Computed values

formula; symmetry; system; method; remark; result
Pd₄Cu intermetallic; I4/mmm, No. 139; Ni atom occupying a Cu lattice site, 1 of 5 replaced; r²SCAN; doubtful: the cells may be in different spin or electronic states, so their differences needn't come from the stated change; substitution energy E_sub 0.0 eV
TiMoNi2Al4; Pmm2; -; r²SCAN; -; "lattice parameter along the a axis 2.804 angstrom; lattice parameter b 4.345 angstrom; unit-cell edge length c 9.060 angstrom"
YAu8Al4; C2/m; -; HSE06; -; electronic density of states near the Fermi level (within about 0.4 eV) 0.287 states/eV per atom
Sr₃In₇Ga₄ intermetallic; P-1, No. 2; Hg atom occupying an In lattice site (5-fold site), 1 of 14 replaced; PBEsol; -; electronic density of states near the Fermi level (within about 0.4 eV) 0.372 states/eV per atom